Simulation summary

Task: estimate the ωB97M-V//ωB97X-D3(BJ) result for the reaction TaCl₂(NH₂)(g) → TaCl(NH₂)(g) + Cl(g) (remark: not checked against measurements; a ground state's spin is unsure; spin-contaminated).
Answer: bond dissociation energy (BDE) at 0 K 4.89 eV

Task: estimate the CCSD(T)//ωB97X-D3(BJ) result for the reaction Sn(OH)₄(g) → Sn(OH)₃(g) + OH(g) (remark: not checked against measurements).
Answer: bond dissociation energy (BDE) at 0 K 3.89 eV

Q: What does r²SCAN-D4//ωB97X-D3(BJ) give for the gas-phase dissociation GaF(NH2) → Ga(NH2) + F (remark: not checked against measurements)?
A: The bond dissociation energy (BDE) at 0 K is 3.68 eV.

Task: estimate the ωB97M-V//ωB97X-D3(BJ) result for the gas-phase dissociation AlCl3(NMe3) → AlCl2(NMe3) + Cl (remark: not checked against measurements).
Answer: bond dissociation energy (BDE) at 0 K 5.53 eV

Q: What does B2GP-PLYP-D3(BJ)//ωB97X-D3(BJ) give for the gas-phase dissociation GeMe2I2 → GeMeI2 + CH3 (remark: not checked against measurements)?
A: The bond dissociation energy (BDE) at 0 K is 3.15 eV.

Task: estimate the ωB97M-V//ωB97X-D3(BJ) result for the reaction WH₂F₃(g) → WH₂F₂(g) + F(g) (remark: not checked against measurements; a ground state's spin is unsure).
Answer: bond dissociation energy (BDE) at 0 K 4.70 eV

Q: What does B2GP-PLYP-D3(BJ)//ωB97X-D3(BJ) give for the gas-phase dissociation PMe → P + CH3 (remark: not checked against measurements)?
A: The bond dissociation energy (BDE) at 0 K is 2.65 eV.

Task: estimate the B2GP-PLYP-D3(BJ)//ωB97X-D3(BJ) result for the gas-phase dissociation MoOCl3 → MoOCl2 + Cl (remark: not checked against measurements).
Answer: bond dissociation energy (BDE) at 0 K 3.45 eV

Q: What does PBE0-D3(BJ)//ωB97X-D3(BJ) give for the reaction TaHF₃(g) → TaHF₂(g) + F(g) (remark: not checked against measurements; a ground state's spin is unsure)?
A: The bond dissociation energy (BDE) at 0 K is 5.88 eV.

Q: What does B2GP-PLYP-D3(BJ)//ωB97X-D3(BJ) give for the gas-phase dissociation AsH(iPr) → AsH + iPr (remark: not checked against measurements)?
A: The bond dissociation energy (BDE) at 0 K is 2.26 eV.

Q: What does B2GP-PLYP-D3(BJ)//ωB97X-D3(BJ) give for the gas-phase dissociation AlCl(OEt) → Al(OEt) + Cl (remark: not checked against measurements)?
A: The bond dissociation energy (BDE) at 0 K is 2.98 eV.

Task: estimate the r²SCAN-D4//ωB97X-D3(BJ) result for the reaction CoF₂Cl(g) → CoF₂(g) + Cl(g) (remark: not checked against measurements).
Answer: bond dissociation energy (BDE) at 0 K 2.72 eV

Task: estimate the r²SCAN-D4//ωB97X-D3(BJ) result for the gas-phase dissociation MoMeCl2 → MoMeCl + Cl (remark: not checked against measurements).
Answer: bond dissociation energy (BDE) at 0 K 4.12 eV

Task: estimate the CCSD(T)//ωB97X-D3(BJ) result for the gas-phase dissociation Sn(O)Me → SnO + CH3 (remark: not checked against measurements).
Answer: bond dissociation energy (BDE) at 0 K 0.39 eV

Q: What does r²SCAN-D4//ωB97X-D3(BJ) give for the gas-phase dissociation SiH2FCl → SiH2Cl + F (remark: not checked against measurements)?
A: The bond dissociation energy (BDE) at 0 K is 6.42 eV.

Q: What does PBE0-D3(BJ)//ωB97X-D3(BJ) give for the gas-phase dissociation Ru(CO)4(CNMe) → Ru(CO)3(CNMe) + CO (CNMe: methyl isocyanide) (remark: not checked against measurements)?
A: The bond dissociation energy (BDE) at 0 K is 1.45 eV.

Task: estimate the CCSD(T)//ωB97X-D3(BJ) result for the gas-phase dissociation Zn(OSiMe3) → Zn + OSiMe3 (remark: not checked against measurements).
Answer: bond dissociation energy (BDE) at 0 K 2.22 eV

Q: What does PBE0-D3(BJ)//ωB97X-D3(BJ) give for the gas-phase dissociation SiH3Me → SiH3 + CH3 (remark: not checked against measurements)?
A: The bond dissociation energy (BDE) at 0 K is 3.63 eV.

Task: estimate the CCSD(T)//ωB97X-D3(BJ) result for the gas-phase dissociation InMe2(OMe) → InMe2 + OCH3 (remark: not checked against measurements).
Answer: bond dissociation energy (BDE) at 0 K 3.49 eV

Task: estimate the CCSD(T)//ωB97X-D3(BJ) result for the gas-phase dissociation CClI3 → CI3 + Cl (remark: not checked against measurements).
Answer: bond dissociation energy (BDE) at 0 K 2.75 eV

Q: What does r²SCAN-D4//ωB97X-D3(BJ) give for the gas-phase dissociation CI → C + I (remark: not checked against measurements)?
A: The bond dissociation energy (BDE) at 0 K is 2.89 eV.

Q: What does PBE0-D3(BJ)//ωB97X-D3(BJ) give for the gas-phase diatomic GeF dissociating to Ge + F (remark: not checked against measurements; an atom's spin-orbit lowering may be too small)?
A: The bond dissociation energy (BDE) at 0 K is 5.18 eV.

Task: estimate the PBE0-D3(BJ)//ωB97X-D3(BJ) result for the gas-phase dissociation SiF3(OtBu) → SiF2(OtBu) + F (remark: not checked against measurements).
Answer: bond dissociation energy (BDE) at 0 K 6.77 eV

Task: estimate the r²SCAN-D4//ωB97X-D3(BJ) result for the gas-phase dissociation AlMe3(NCMe) → AlMe2(NCMe) + CH3 (NCMe: acetonitrile) (remark: not checked against measurements).
Answer: bond dissociation energy (BDE) at 0 K 2.79 eV